First-principles data

low-density non-crystalline InGaZnO4 (mass density 4.75 g/cm³), O atom (bonded to 1 In, 1 Ga and 1 Zn at 1.88 to 2.30 Å), undefected host, quenched structure no. 8 | LAK on r²SCAN geometries (remark: such values missed their lab check; a learned potential made the glass) | C_Q(¹⁷O) 4.82 MHz